compound	symmetry	system	theory	remark	electron affinity [eV]
Na2NiCrF7	Imma	(010) surface, ending in Na (out of NaNiF) over 2 F, from the bulk band edges	HSE	-	0.70
stannite Cu2MnSnSe4	I-42m	(103) surface, ending in half a plane of Cu over Se and Sn, from the bulk band edges	HSE	-	4.76
Sr3CaRhO6	R-3c	(02-21) surface, ending in O (out of SrCaO2) over O and Sr, from the bulk band edges	HSE	-	3.84
SnSiS3	P21/c	(100) surface, ending in half a plane of S over Si, from the bulk band edges	HSE	-	3.54
(100) PbTe2 surface	Pa-3, No. 205	outermost layer Te, subsurface Pb, from the bulk band edges	r2SCAN+rVV10	-	3.85
InNbO3	R-3	(0001) surface, ending in In over 3 O, from the bulk band edges	HSE	-	2.98
(100) BaTm2S4 surface	Pnma, No. 62	outermost layer Ba, subsurface S, from the bulk band edges	r2SCAN+rVV10	4f levels left out	2.45
(100) barium tritelluride surface	P-42_1m, No. 113	outermost layer Te, subsurface BaTe, from the bulk band edges	HSE	-	4.17